DFT results

Task: estimate the r2SCAN+rVV10 result for wz-AlN with a cation-site La concentration of 8.33% ((0001) film at +3% biaxial strain, one quasi-random Al44La4N48 cell) (remark: this method missed its lab check).
Answer: optical permittivity perpendicular to c 4.74 and optical permittivity along c 4.84